{"formula": "CaBi2O6", "sg": "#136", "case": "conduction electrons", "xc": "r²SCAN+SOC", "remark": "The undoped crystal's own electrons and holes change the coefficient by 10 μV/K or more up to 10¹⁸ per cm³ at 300 K, up to 10¹⁹ at 600 K and up to 10¹⁹ at 900 K, and the second set's often at heavier doping and lower temperature too. Those values hang on the gap, and on giving electrons and holes the same relaxation time. r2SCAN usually makes a gap too narrow. HSE06 gives these bands a gap of 0.99 eV", "Seebeck coefficient at 600 K (doping 1e+18 per cm³) [μV/K]": -137, "Seebeck coefficient at 600 K (doping 1e+19 per cm³) [μV/K]": -146, "Seebeck coefficient at 600 K (doping 1e+20 per cm³) [μV/K]": -81}
{"formula": "Sb2Te3", "sg": "#12", "case": "hole-type charge carriers", "xc": "r²SCAN+SOC", "remark": "The undoped crystal's own electrons and holes change the coefficient by 10 μV/K or more up to 10¹⁹ per cm³ at 600 K and up to 10²⁰ at 900 K, and the second set's often at heavier doping and lower temperature too. Those values, of which some even have their sign reversed, hang on the gap, and on giving electrons and holes the same relaxation time. r2SCAN usually makes a gap too narrow. HSE06 gives these bands a gap of 0.38 eV", "Seebeck coefficient at 600 K (doping 1e+18 per cm³) [μV/K]": 24, "Seebeck coefficient at 600 K (doping 1e+19 per cm³) [μV/K]": 266, "Seebeck coefficient at 600 K (doping 1e+20 per cm³) [μV/K]": 178, "Seebeck coefficient at 600 K (doping 1e+21 per cm³) [μV/K]": 66}